Simulation summary

| Compound | Case | Functional | Remark | Result |
|---|---|---|---|---|
| reaction Ru(CH2CHCH2)2(cod)* + O* → Ru(CH2CHCH2)(cod)* + CH2CHCH2O* on Ru(0001) | cod: 1,5-cyclooctadiene | optB88-vdW//rev-vdW-DF2 | this method puts whole depositions too far uphill | reaction energy at infinite separation of the adsorbed species -1.10 eV |
| Zn(C2H5)F* dissociation to Zn(C2H5)* + F* at the (110) surface of molybdenum | - | RPBE//rev-vdW-DF2 | this method puts whole depositions too far uphill | reaction energy at infinite separation of the adsorbed species -0.90 eV |
| amorphous SiO2 with 4.1 OH per nm² | reaction C4H7O2* + H* → C3H8 + CO2* at a full inhibitor layer of butanoic acid (bound by nPrCOOH + OH* → C4H7O2* + H2O; 3.4 per nm²), 1.45 nm² cell | optB88-vdW//r²SCAN+rVV10 | r2SCAN+rVV10 missed its lab check on layers' densities and losses; one patch of a glass that a learned potential made; the slab has a lower form | energy change of reaction, with the gaseous product released from the surface 1.98 eV |
| the reaction CCHC* → CHC* + C* on Si/Ti-terminated C54-TiSi2(131) (axes a < b < c) | - | rev-vdW-DF2 | not checked against measurements; the surface itself rearranges | reaction energy at infinite separation of the adsorbed species 0.67 eV |
| CHCHCHCHCH* dissociation to CHCHCHCCH* + H* at the (111) surface of copper | - | RPBE//rev-vdW-DF2 | not checked against measurements | reaction energy at infinite separation of the adsorbed species 0.33 eV |
| dissociation of adsorbed SiHCl3 into adsorbed SiCl3 and H on F-covered, Si-terminated tetragonal MoSi2(112) (16.9 F nm⁻²) | in-plane cell area 1.24 nm² | r²SCAN+rVV10//rev-vdW-DF2 | not checked against measurements; the surface itself rearranges; the layer rearranges into a higher form than its reference, and a lower one may exist; may include a further rebuilding of the surface | reaction energy at infinite separation of the adsorbed species 1.08 eV |
| the reaction COOH* → CO* + OH* on Rh(111) | - | RPBE//rev-vdW-DF2 | not checked against measurements | reaction energy at infinite separation of the adsorbed species -0.34 eV |
| bare Co(0001) | reaction HfCl4 → HfCl3* + Cl* at a full inhibitor layer of acetic acid (bound by AcOH → C2H3O2* + ½ H2; 6.8 per nm²), 1.47 nm² cell | optB88-vdW//r²SCAN+rVV10 | not checked against measurements; the inhibitors move aside, over an unknown barrier | reaction energy to the adsorbed products, relative to the separated reactants -1.15 eV |